With r2SCAN, we obtain for V4ZnGeC2 [P-6m2] a plasma frequency of 2.82 eV, a rms Fermi velocity of 2.50 ×10⁵ m/s, a resistivity times mean free path of 18.1 ×10⁻¹⁶ Ω m², a lowest plasma frequency of 1.89 eV, a highest plasma frequency of 3.19 eV and a resistivity times mean free path along best axis of 14.7 ×10⁻¹⁶ Ω m². Calculations on Hf<sub>3</sub>Co<sub>8</sub>Ni [R3m] with r2SCAN yield a plasma frequency of 2.47 eV, a rms Fermi velocity of 2.07 ×10⁵ m/s, a resistivity times mean free path of 22.3 ×10⁻¹⁶ Ω m², a lowest plasma frequency of 2.42 eV, a highest plasma frequency of 2.49 eV and a resistivity times mean free path along best axis of 21.3 ×10⁻¹⁶ Ω m². Calculations on YPd<sub>7</sub>Sb<sub>2</sub> [I4/mmm] with r2SCAN yield a plasma frequency of 4.17 eV, a rms Fermi velocity of 5.49 ×10⁵ m/s, a resistivity times mean free path of 18.9 ×10⁻¹⁶ Ω m², a lowest plasma frequency of 4.08 eV, a highest plasma frequency of 4.33 eV and a resistivity times mean free path along best axis of 18.7 ×10⁻¹⁶ Ω m². With r2SCAN, we obtain for Li2Ca [Fd-3m] a plasma frequency of 5.80 eV, a rms Fermi velocity of 7.19 ×10⁵ m/s and a resistivity times mean free path of 11.0 ×10⁻¹⁶ Ω m². Calculations on Mg<sub>6</sub>AlSn [P4/mmm] with r2SCAN yield a plasma frequency of 6.93 eV, a rms Fermi velocity of 10.4 ×10⁵ m/s, a resistivity times mean free path of 11.2 ×10⁻¹⁶ Ω m², a lowest plasma frequency of 6.80 eV, a highest plasma frequency of 6.99 eV and a resistivity times mean free path along best axis of 11.0 ×10⁻¹⁶ Ω m². With r2SCAN+rVV10, we obtain for Ba<sub>2</sub>Ni<sub>2</sub>Rh [R-3m] a plasma frequency of 2.70 eV, a rms Fermi velocity of 4.07 ×10⁵ m/s, a resistivity times mean free path of 30.0 ×10⁻¹⁶ Ω m², a lowest plasma frequency of 1.76 eV, a highest plasma frequency of 3.06 eV and a resistivity times mean free path along best axis of 23.8 ×10⁻¹⁶ Ω m². With r2SCAN, we obtain for LaRh<sub>2</sub>GaSb [P4/nmm] a plasma frequency of 3.47 eV, a rms Fermi velocity of 3.32 ×10⁵ m/s, a resistivity times mean free path of 14.6 ×10⁻¹⁶ Ω m², a lowest plasma frequency of 2.88 eV, a highest plasma frequency of 3.74 eV and a resistivity times mean free path along best axis of 12.4 ×10⁻¹⁶ Ω m². Calculations on BaPt5Ga3 [Cmcm] with r2SCAN yield a plasma frequency of 3.25 eV, a rms Fermi velocity of 4.65 ×10⁵ m/s, a resistivity times mean free path of 23.2 ×10⁻¹⁶ Ω m², a lowest plasma frequency of 2.89 eV, a highest plasma frequency of 3.64 eV and a resistivity times mean free path along best axis of 18.2 ×10⁻¹⁶ Ω m². Calculations on K<sub>2</sub>Sc<sub>2</sub>Sb<sub>2</sub>S [I4/mmm] with r2SCAN+rVV10 yield a plasma frequency of 1.44 eV, a rms Fermi velocity of 3.68 ×10⁵ m/s, a resistivity times mean free path of 91.0 ×10⁻¹⁶ Ω m², a lowest plasma frequency of 1.29 eV, a highest plasma frequency of 1.51 eV and a resistivity times mean free path along best axis of 87.2 ×10⁻¹⁶ Ω m². Calculations on SrCrZr2N4 [Cmcm] with r2SCAN yield a plasma frequency of 2.07 eV, a rms Fermi velocity of 2.53 ×10⁵ m/s, a resistivity times mean free path of 33.6 ×10⁻¹⁶ Ω m², a lowest plasma frequency of 1.10 eV, a highest plasma frequency of 3.07 eV and a resistivity times mean free path along best axis of 16.8 ×10⁻¹⁶ Ω m². With r2SCAN, we obtain for Mg<sub>6</sub>RhGa<sub>2</sub> [P-62m] a plasma frequency of 4.76 eV, a rms Fermi velocity of 7.78 ×10⁵ m/s, a resistivity times mean free path of 18.1 ×10⁻¹⁶ Ω m², a lowest plasma frequency of 4.49 eV, a highest plasma frequency of 5.26 eV and a resistivity times mean free path along best axis of 15.5 ×10⁻¹⁶ Ω m². With r2SCAN, we obtain for Ba2LaZn6 [P6/mmm] a plasma frequency of 3.43 eV, a rms Fermi velocity of 3.24 ×10⁵ m/s, a resistivity times mean free path of 15.4 ×10⁻¹⁶ Ω m², a lowest plasma frequency of 3.33 eV, a highest plasma frequency of 3.63 eV and a resistivity times mean free path along best axis of 13.3 ×10⁻¹⁶ Ω m². Calculations on Cr2SiB2 [Cmmm] with r2SCAN yield a plasma frequency of 3.06 eV, a rms Fermi velocity of 3.30 ×10⁵ m/s, a resistivity times mean free path of 18.7 ×10⁻¹⁶ Ω m², a lowest plasma frequency of 2.35 eV, a highest plasma frequency of 3.96 eV and a resistivity times mean free path along best axis of 11.8 ×10⁻¹⁶ Ω m². With r2SCAN+rVV10, we obtain for Y<sub>8</sub>P<sub>3</sub>Te<sub>4</sub>S [R-3m] a plasma frequency of 3.22 eV, a rms Fermi velocity of 5.30 ×10⁵ m/s, a resistivity times mean free path of 27.2 ×10⁻¹⁶ Ω m², a lowest plasma frequency of 2.16 eV, a highest plasma frequency of 3.64 eV and a resistivity times mean free path along best axis of 21.8 ×10⁻¹⁶ Ω m². Calculations on LaPd2In5 [Immm] with r2SCAN yield a plasma frequency of 4.52 eV, a rms Fermi velocity of 7.05 ×10⁵ m/s, a resistivity times mean free path of 18.4 ×10⁻¹⁶ Ω m², a lowest plasma frequency of 3.87 eV, a highest plasma frequency of 4.92 eV and a resistivity times mean free path along best axis of 16.3 ×10⁻¹⁶ Ω m². Calculations on SrCaRu2O6 [Pmc21] with r2SCAN yield a plasma frequency of 2.57 eV, a rms Fermi velocity of 3.23 ×10⁵ m/s, a resistivity times mean free path of 25.7 ×10⁻¹⁶ Ω m², a lowest plasma frequency of 2.46 eV, a highest plasma frequency of 2.68 eV and a resistivity times mean free path along best axis of 24.0 ×10⁻¹⁶ Ω m². With r2SCAN, we obtain for Pd<sub>5</sub>Au<sub>6</sub>Zn [Cmmm] a plasma frequency of 5.71 eV, a rms Fermi velocity of 7.02 ×10⁵ m/s, a resistivity times mean free path of 11.8 ×10⁻¹⁶ Ω m², a lowest plasma frequency of 4.97 eV, a highest plasma frequency of 6.10 eV and a resistivity times mean free path along best axis of 10.6 ×10⁻¹⁶ Ω m². Calculations on GdCuSi [P6<sub>3</sub>/mmc] with r2SCAN yield a plasma frequency of 3.25 eV, a rms Fermi velocity of 4.00 ×10⁵ m/s, a resistivity times mean free path of 21.6 ×10⁻¹⁶ Ω m², a lowest plasma frequency of 2.25 eV, a highest plasma frequency of 3.65 eV and a resistivity times mean free path along best axis of 18.4 ×10⁻¹⁶ Ω m². With r2SCAN, we obtain for NaRuO<sub>2</sub> [C2/m] a plasma frequency of 0.64 eV, a rms Fermi velocity of 1.64 ×10⁵ m/s, a resistivity times mean free path of 219 ×10⁻¹⁶ Ω m², a lowest plasma frequency of 0.17 eV, a highest plasma frequency of 0.89 eV and a resistivity times mean free path along best axis of 121 ×10⁻¹⁶ Ω m². With r2SCAN, we obtain for HfNbIr<sub>2</sub> [P4/mmm] a plasma frequency of 6.25 eV, a rms Fermi velocity of 5.63 ×10⁵ m/s, a resistivity times mean free path of 7.94 ×10⁻¹⁶ Ω m², a lowest plasma frequency of 6.06 eV, a highest plasma frequency of 6.35 eV and a resistivity times mean free path along best axis of 7.43 ×10⁻¹⁶ Ω m². Calculations on Cu6Zn5Al [Cmmm] with r2SCAN yield a plasma frequency of 8.66 eV, a rms Fermi velocity of 12.8 ×10⁵ m/s, a resistivity times mean free path of 8.56 ×10⁻¹⁶ Ω m², a lowest plasma frequency of 8.46 eV, a highest plasma frequency of 8.92 eV and a resistivity times mean free path along best axis of 8.07 ×10⁻¹⁶ Ω m². With r2SCAN, we obtain for Pd<sub>3</sub>PtSi<sub>4</sub> [Pm] a plasma frequency of 5.16 eV, a rms Fermi velocity of 7.88 ×10⁵ m/s, a resistivity times mean free path of 15.0 ×10⁻¹⁶ Ω m², a lowest plasma frequency of 4.65 eV, a highest plasma frequency of 5.71 eV and a resistivity times mean free path along best axis of 11.9 ×10⁻¹⁶ Ω m². With r2SCAN, we obtain for Pt<sub>5</sub>Au<sub>3</sub> [Cmmm] a plasma frequency of 5.69 eV, a rms Fermi velocity of 4.70 ×10⁵ m/s, a resistivity times mean free path of 8.43 ×10⁻¹⁶ Ω m², a lowest plasma frequency of 5.55 eV, a highest plasma frequency of 5.78 eV and a resistivity times mean free path along best axis of 8.08 ×10⁻¹⁶ Ω m². Calculations on LiAgRhF<sub>6</sub> [P-31c] with r2SCAN yield a plasma frequency of 1.16 eV, a rms Fermi velocity of 1.35 ×10⁵ m/s, a resistivity times mean free path of 52.9 ×10⁻¹⁶ Ω m², a lowest plasma frequency of 0.97 eV, a highest plasma frequency of 1.47 eV and a resistivity times mean free path along best axis of 35.1 ×10⁻¹⁶ Ω m². Calculations on Mo<sub>4</sub>Co<sub>3</sub> [P6/mmm] with r2SCAN yield a plasma frequency of 4.27 eV, a rms Fermi velocity of 3.69 ×10⁵ m/s, a resistivity times mean free path of 10.8 ×10⁻¹⁶ Ω m², a lowest plasma frequency of 4.00 eV, a highest plasma frequency of 4.76 eV and a resistivity times mean free path along best axis of 8.62 ×10⁻¹⁶ Ω m². Calculations on SrAu<sub>2</sub>Ga<sub>5</sub> [Immm] with r2SCAN yield a plasma frequency of 5.17 eV, a rms Fermi velocity of 8.25 ×10⁵ m/s, a resistivity times mean free path of 15.6 ×10⁻¹⁶ Ω m², a lowest plasma frequency of 4.58 eV, a highest plasma frequency of 5.81 eV and a resistivity times mean free path along best axis of 12.4 ×10⁻¹⁶ Ω m². Calculations on V<sub>2</sub>NiSi [P4/mmm] with r2SCAN yield a plasma frequency of 4.09 eV, a rms Fermi velocity of 3.58 ×10⁵ m/s, a resistivity times mean free path of 11.8 ×10⁻¹⁶ Ω m², a lowest plasma frequency of 2.98 eV, a highest plasma frequency of 4.55 eV and a resistivity times mean free path along best axis of 9.39 ×10⁻¹⁶ Ω m². With r2SCAN, we obtain for SrMgIrGe<sub>2</sub> [I-4m2] a plasma frequency of 3.74 eV, a rms Fermi velocity of 4.15 ×10⁵ m/s, a resistivity times mean free path of 16.0 ×10⁻¹⁶ Ω m², a lowest plasma frequency of 3.56 eV, a highest plasma frequency of 3.83 eV and a resistivity times mean free path along best axis of 14.2 ×10⁻¹⁶ Ω m². With r2SCAN, we obtain for Sc<sub>2</sub>CuSi<sub>3</sub> [Fmmm] a plasma frequency of 3.10 eV, a rms Fermi velocity of 4.56 ×10⁵ m/s, a resistivity times mean free path of 24.8 ×10⁻¹⁶ Ω m², a lowest plasma frequency of 2.87 eV, a highest plasma frequency of 3.36 eV and a resistivity times mean free path along best axis of 21.2 ×10⁻¹⁶ Ω m². Calculations on Ca<sub>3</sub>Pd<sub>3</sub>Cu<sub>2</sub> [Cmcm] with r2SCAN yield a plasma frequency of 3.60 eV, a rms Fermi velocity of 5.21 ×10⁵ m/s, a resistivity times mean free path of 21.1 ×10⁻¹⁶ Ω m², a lowest plasma frequency of 3.21 eV, a highest plasma frequency of 3.98 eV and a resistivity times mean free path along best axis of 19.1 ×10⁻¹⁶ Ω m². Calculations on Mg<sub>3</sub>Pd<sub>12</sub>In [P4/mmm] with r2SCAN yield a plasma frequency of 4.45 eV, a rms Fermi velocity of 3.78 ×10⁵ m/s, a resistivity times mean free path of 11.7 ×10⁻¹⁶ Ω m², a lowest plasma frequency of 3.95 eV, a highest plasma frequency of 4.69 eV and a resistivity times mean free path along best axis of 10.6 ×10⁻¹⁶ Ω m². Calculations on MgCu2-type ZrW<sub>2</sub> with r2SCAN yield a plasma frequency of 4.60 eV, a rms Fermi velocity of 6.23 ×10⁵ m/s and a resistivity times mean free path of 15.7 ×10⁻¹⁶ Ω m².